Simulation summary

1. Ge2BiGaTe5 [R3m]: rev-vdW-DF2 unit-cell parameter a 4.190 angstrom, unit-cell parameter c 52.28 angstrom, ρ_calc 6.656 g/cm^3, mean nearest-neighbour distance 2.912 angstrom
2. ZrTi2SnTe8 [C2/m], -1.5% uniaxial strain along [010]: PBE+D3(BJ) unit-cell parameter a 12.67 angstrom, b 7.697 angstrom, unit-cell parameter c 9.240 angstrom, ρ_calc 6.571 g/cm^3, mean nearest-neighbour distance 2.793 angstrom, minimum distance from Sn to its nearest neighbors 2.937 angstrom
3. anti-CdI2-type Ti2O [P-3m1]: DFT (PBE) unit-cell parameter a 2.980 angstrom, unit-cell parameter c 4.808 angstrom, ρ_calc 5.019 g/cm^3, mean nearest-neighbour distance 2.146 angstrom [experiment: a = 2.959, c = 4.845 Å (hexagonal), density = 5 g/cm³ (hexagonal, X-ray density)]
4. AlB3N4 [Imm2], at 0.5 GPa: PBE+D3(BJ) unit-cell parameter a 2.638 angstrom, b 12.49 angstrom, unit-cell parameter c 4.708 angstrom, ρ_calc 2.471 g/cm^3, mean nearest-neighbour distance 1.499 angstrom, minimum distance from B to its nearest neighbors 1.366 angstrom
5. Sc4InAlN6 [C2/m]: DFT (PBE) unit-cell parameter a 16.31 angstrom, b 3.185 angstrom, unit-cell parameter c 5.521 angstrom, ρ_calc 4.984 g/cm^3, mean nearest-neighbour distance 2.194 angstrom, β (conventional cell) 109.5 degrees
6. ZrNiGe2Si2 [C2]: DFT (PBEsol) unit-cell parameter a 5.045 angstrom, b 8.207 angstrom, unit-cell parameter c 5.070 angstrom, ρ_calc 6.314 g/cm^3, mean nearest-neighbour distance 2.577 angstrom, β (conventional cell) 118.3 degrees
7. PdNiSi2 [P4mm]: DFT (PBEsol) unit-cell parameter a 3.220 angstrom, unit-cell parameter c 4.899 angstrom, ρ_calc 7.235 g/cm^3, mean nearest-neighbour distance 2.361 angstrom, minimum distance from Ni to its nearest neighbors 2.311 angstrom, longest Ni–neighbour distance in the first coordination sphere 2.785 angstrom
8. Sr2RuSnO6 [I4/m]: DFT (PBEsol) unit-cell parameter a 5.587 angstrom, unit-cell parameter c 8.117 angstrom, ρ_calc 6.436 g/cm^3, mean nearest-neighbour distance 2.108 angstrom, minimum distance from Sn to its nearest neighbors 2.051 angstrom, longest Sn–neighbour distance in the first coordination sphere 2.075 angstrom
9. β-brass (CuZn) [Pm-3m]: DFT (PBE) unit-cell parameter a 2.967 angstrom, ρ_calc 8.199 g/cm^3, mean nearest-neighbour distance 2.569 angstrom [experiment: a = 2.95 Å (β' (β-brass), CsCl type, 298 K), density = 8.32 g/cm³ (zhanghengite, calculated from X-ray cell)]
10. Sn3Ge3N8 [R-3m], +0.75% biaxial strain in the (0001) plane: DFT (PBEsol) unit-cell parameter a 6.143 angstrom, unit-cell parameter c 15.07 angstrom, ρ_calc 6.940 g/cm^3, mean nearest-neighbour distance 2.047 angstrom, minimum distance from Ge to its nearest neighbors 2.026 angstrom, longest Ge–neighbour distance in the first coordination sphere 2.069 angstrom
11. AgCu4As3S4 [Pm], -0.75% biaxial strain in the (001) plane: DFT (PBE) unit-cell parameter a 5.432 angstrom, b 3.854 angstrom, unit-cell parameter c 11.55 angstrom, ρ_calc 4.930 g/cm^3, mean nearest-neighbour distance 2.282 angstrom, minimum distance from Ag to its nearest neighbors 2.443 angstrom
12. ZrMoN2 [P-6m2]: DFT (r2SCAN) unit-cell parameter a 2.980 angstrom, unit-cell parameter c 5.696 angstrom, ρ_calc 8.158 g/cm^3, mean nearest-neighbour distance 2.189 angstrom
13. fluorite-type cobalt disilicide [Fm-3m], -1% uniaxial strain along [111]: DFT (PBE) unit-cell parameter a 5.350 angstrom, ρ_calc 4.994 g/cm^3, mean nearest-neighbour distance 2.308 angstrom, minimum distance from Co to its nearest neighbors 2.308 angstrom, longest Co–neighbour distance in the first coordination sphere 2.319 angstrom, average strain perpendicular to the loading direction 0.268 % [experiment: unstrained CoSi2 (cubic, Fm-3m): density = 5 g/cm³; unstrained CoSi2 (fluorite type, Fm-3m): a = 5.376 Å]
14. MgCdZn2S4 [P3m1], P3m1 order with 20% unlike pairs: DFT (r2SCAN) unit-cell parameter a 3.933 angstrom, unit-cell parameter c 12.97 angstrom, ρ_calc 3.781 g/cm^3, mean nearest-neighbour distance 2.385 angstrom
15. polar orthorhombic hafnia [Pca2_1], +1% biaxial strain in the (001) plane: DFT (PBE) unit-cell parameter a 5.320 angstrom, b 5.098 angstrom, unit-cell parameter c 5.052 angstrom, ρ_calc 10.20 g/cm^3, mean nearest-neighbour distance 2.073 angstrom, minimum distance from Hf to its nearest neighbors 2.047 angstrom [experiment: unstrained HfO2 (tetragonal, P42/nmc): density = 10010 kg/m³]
16. ScGe2SbTe5 [P3m1], +2% biaxial strain in the (0001) plane: rev-vdW-DF2 unit-cell parameter a 4.300 angstrom, unit-cell parameter c 16.77 angstrom, ρ_calc 5.874 g/cm^3, mean nearest-neighbour distance 2.951 angstrom, minimum distance from Ge to its nearest neighbors 2.928 angstrom, longest Ge–neighbour distance in the first coordination sphere 3.131 angstrom
17. silver chromite [C2/m], -1% biaxial strain in the (100) plane: DFT (PBEsol) unit-cell parameter a 5.009 angstrom, b 2.935 angstrom, unit-cell parameter c 6.367 angstrom, ρ_calc 6.980 g/cm^3, mean nearest-neighbour distance 1.995 angstrom, minimum distance from Ag to its nearest neighbors 2.087 angstrom [experiment: unstrained AgCrO2 (delafossite type, R-3m): density = 6.63 g/cm³]
18. Co2Ni2CuPd [P3m1]: DFT (PBE) unit-cell parameter a 2.577 angstrom, unit-cell parameter c 24.97 angstrom, ρ_calc 9.369 g/cm^3, mean nearest-neighbour distance 2.488 angstrom, minimum distance from Cu to its nearest neighbors 2.551 angstrom, longest Cu–neighbour distance in the first coordination sphere 2.577 angstrom
19. LaPb2NbO6 [Amm2], -0.75% biaxial strain in the (001) plane: DFT (PBE) unit-cell parameter a 7.985 angstrom, b 6.526 angstrom, unit-cell parameter c 7.136 angstrom, ρ_calc 6.629 g/cm^3, mean nearest-neighbour distance 2.084 angstrom, minimum distance from O to its nearest neighbors 1.825 angstrom
20. InBSb2 [R3m], at 1.5 GPa: DFT (r2SCAN) unit-cell parameter a 4.099 angstrom, unit-cell parameter c 21.11 angstrom, ρ_calc 5.986 g/cm^3, mean nearest-neighbour distance 2.425 angstrom, minimum distance from In to its nearest neighbors 2.706 angstrom, longest In–neighbour distance in the first coordination sphere 2.787 angstrom
21. Ga4PAs3 [P3m1]: DFT (PBE) unit-cell parameter a 4.008 angstrom, unit-cell parameter c 13.21 angstrom, ρ_calc 4.830 g/cm^3, mean nearest-neighbour distance 2.447 angstrom
22. akimotoite (magnesium metasilicate), -3% biaxial strain in the (0001) plane: DFT (r2SCAN) unit-cell parameter a 4.589 angstrom, unit-cell parameter c 13.72 angstrom, ρ_calc 3.998 g/cm^3, mean nearest-neighbour distance 1.781 angstrom, minimum distance from Mg to its nearest neighbors 1.957 angstrom, longest Mg–neighbour distance in the first coordination sphere 2.131 angstrom [experiment: unstrained MgSiO3 (akimotoite (ilmenite type), R-3): a = 4.736, c = 13.55 Å (298 K); unstrained MgSiO3 (ilmenite, R-3): density = 3.8 g/cm³ (298 K)]
23. nickel [Im-3m]: DFT-LDA unit-cell parameter a 2.718 angstrom, ρ_calc 9.710 g/cm^3, mean nearest-neighbour distance 2.354 angstrom, minimum distance from Ni to its nearest neighbors 2.354 angstrom, longest Ni–neighbour distance in the first coordination sphere 2.354 angstrom [experiment: Ni (bcc, Im-3m): a = 2.82 Å (film, for GaAs(001), epitaxial on GaAs(001), grown at 170 K); Ni (α): density = 8.9 g/cm³ (293 K)]
24. Sr2TaSnO6 [P4/mmm]: DFT-LDA unit-cell parameter a 5.736 angstrom, unit-cell parameter c 4.024 angstrom, ρ_calc 7.159 g/cm^3, mean nearest-neighbour distance 2.169 angstrom